Q: What does scattering in proportion to the density of states in r2SCAN with spin-orbit coupling give for HfOS (space group R-3m) (temperature: 300, doping: 20)?
A: The S (n-type, 10²⁰ cm⁻³, 300 K, τ ∝ 1/DOS) is -244 uV/K and the Seebeck coefficient at 300 K and a hole concentration of 10²⁰ cm⁻³ (scattering rate proportional to the DOS) is 213 uV/K.

Task: estimate the HSE06, on the structure from r2SCAN+rVV10, of the electrons alone, at long wavelengths result for KMgPO4 (space group No. 33).
Answer: n (HSE06) 1.508 and optical birefringence from the HSE06 hybrid functional 0.018